DFT results

a-In-Zn-O (cation ratio In:Zn = 1:2), Zn atom (bonded to 4 O; to 5 O without the defect; 3.21 Å from the defect) at interstitial H (charge -1; as H on metal; nearest metals Zn at 1.6 Å, In at 1.9 Å, Zn at 2.1 Å, Zn at 2.6 Å and Zn at 3.2 Å); r²SCAN (remark: such values missed their lab check; a learned potential made the glass; usually not the lowest form at this charge); ⁶⁷Zn quadrupolar coupling constant C_Q: 29.2 MHz; electric-field-gradient (EFG) asymmetry η: 0.14
a-In-Zn-O (cation ratio In:Zn = 1:3), Zn atom (bonded to 5 O; 3.01 Å from the defect) at an O vacancy (charge +2; the missing O was bonded to 4 Zn; nearest metals Zn at 1.8 Å, Zn at 1.9 Å, Zn at 2.0 Å, Zn at 2.1 Å and Zn at 3.0 Å); r²SCAN (remark: such values missed their lab check; a learned potential made the glass); ⁶⁷Zn quadrupolar coupling constant C_Q: 18.6 MHz; electric-field-gradient (EFG) asymmetry η: 0.36
a-In-Zn-O (cation ratio In:Zn = 1:5), Zn atom (bonded to 4 O; 3.69 Å from the defect) at interstitial H (charge -1; as a hydroxyl; nearest metals Zn at 2.4 Å, Zn at 2.4 Å, Zn at 2.6 Å, Zn at 2.8 Å and In at 2.9 Å); HSE06 on r²SCAN geometries (remark: such values missed their lab check; a learned potential made the glass; it may ionize in a larger cell; metals trap two of the electrons, and in HSE06 such forms are almost never as stable as charge +1; the sign means little, as η is near 1); ⁶⁷Zn quadrupolar coupling constant C_Q: -18.7 MHz
amorphous phase of In-Ga-Zn-O with 2:1:3 cation stoichiometry, Zn atom (bonded to 4 O at 1.90 to 2.10 Å), defect-free, quenched sample 3; r²SCAN (remark: such values missed their lab check; a learned potential made the glass); ⁶⁷Zn quadrupolar coupling constant C_Q: 30.4 MHz; electric-field-gradient (EFG) asymmetry η: 0.25